Simulation summary

Task: estimate the r2SCAN result for LiCuF₂ [No. 166].
Answer: formation energy per atom -2.22 eV/atom